First-principles data

Compound & System & Theory & Remark & Energetically favored charge state with the Fermi level at the top of the valence band of amorphous InGaZnO4 [e] & Stable charge state with the Fermi level at the conduction band minimum of a-InGaZnO4 [e] \\
\hline
interstitial Ga near the amorphous-SiO2-on-amorphous-InGaZnO4 interface (model 2) & 0.5 Å into the amorphous InGaZnO4 from interface 2, bonded to 5 O at charge +3, bonded to 1 In + 3 O at charge +1 & TASK & one site in one model; shallow levels aren't counted; includes a wider rearrangement of the stack; the defect moves or rebonds away from this site; its depth differs with its charge & 3 & 1 \\